Simulation summary

We ran transition-state theory with Eckart tunneling on ωB97M-V//ωB97X-D3(BJ) on the gas-phase oxidative addition Rh(hfac)(CO)2 + HI → RhH(hfac)I(CO)2 (hfac: hexafluoroacetylacetonate) (remark: this method missed its lab check on rates; may be far slower at low pressure) and found that its log₁₀[k∞(100 °C)/(cm³ molec⁻¹ s⁻¹)] is -20.3, its log₁₀[k∞(200 °C)/(cm³ molec⁻¹ s⁻¹)] is -18.9, its log₁₀[k∞(300 °C)/(cm³ molec⁻¹ s⁻¹)] is -18.0 and its log₁₀[k∞(400 °C)/(cm³ molec⁻¹ s⁻¹)] is -17.4. We ran r2SCAN on an O atom (neighbours Ga at 1.85 Å (which has 4 O), Zn at 1.92 Å (5 O), In at 2.04 Å (5 O); 3.28 Å from the defect) at an O vacancy (charge 0; the missing O was bonded to 1 In, 1 Ga and 2 Zn; nearest metals Ga at 1.6 Å, In at 1.6 Å, Zn at 2.7 Å, Zn at 2.9 Å and Ga at 3.1 Å) in a-In–Ga–Zn–O with cation ratio In:Ga:Zn = 1:1:2 (remark: not checked against measurements; a learned potential made the glass; with the core hole its sign may differ) and found that its O 1s XPS binding energy shift (initial-state approximation) referenced to the mean of all O sites in the defect-free film is -0.28 eV and its change in the atom's initial-state O 1s binding energy on introducing the defect is -0.46 eV.